Simulation summary

With DFT-HSE06, we obtain for CaBiF5 in #15 a calculated energy band gap of 6.06 eV. Calculations on Cu2ZnPbSe4 in #82 with DFT-HSE06 yield a calculated energy band gap of 0.00 eV. With r2SCAN+D3(BJ), we obtain for Sc3WO in #221 a calculated energy band gap of 0.00 eV. Calculations on Fr2RhF5 in #123 (ε_biax = -3% in the (001) plane) with DFT (LDA) yield a calculated energy band gap of 0.00 eV. With HISS, we obtain for NbNi in #123 a calculated energy band gap of 0.00 eV. Calculations on WMoVCrC2 in #99 with HSEsol yield a calculated energy band gap of 0.00 eV. Calculations on AgCu2SbSe4 in #121 (lattice parameters set to AgCu2PSe4 values) with HISS+SOC yield a calculated energy band gap of 0.76 eV. With HSE06+D3(BJ), we obtain for Zr3SSe5 in #156 (under 2 GPa pressure) a calculated energy band gap of 0.42 eV. With LDA (VWN), we obtain for AuB in #139 (lattice parameters set to PtB values) a calculated energy band gap of 0.00 eV. With DFT-HSE06, we obtain for IrPtGe4 in #123 a calculated energy band gap of 0.00 eV. With PBEsol+DMFT, we obtain for TaTiCN in #31 a calculated energy band gap of 0.00 eV. Calculations on ordered Al2Ge0.5Si0.5O5 in #38 with r2SCAN+D3(BJ) yield a calculated energy band gap of 5.25 eV.